First-principles data

| Compound | Space group | Case | Theory | Remark | Result |
|---|---|---|---|---|---|
| FePdNi | I4mm | (100) surface, 5.2 Å film | PBEsol | doubtful: the result may have an error that comes from the set-up or the analysis | maximum local spin moment 2.961 Bohr magnetons |
| CsNiBr3 (caesium nickel bromide) | P6_3/mmc, hexagonal | (11-20)-oriented surface, 14.8 Å thick film | r2SCAN | - | maximum local spin moment 1.552 Bohr magnetons |
| full-Heusler Co2FeGe | - | - | r²SCAN+SOC | - | maximum local spin moment 3.106 Bohr magnetons; maximum magnitude of the site-projected orbital moment 0.041 Bohr magnetons |
| HfVO4 | P2/c | (010) surface, 15.3 Å film | r2SCAN | - | maximum local spin moment 0.877 Bohr magnetons |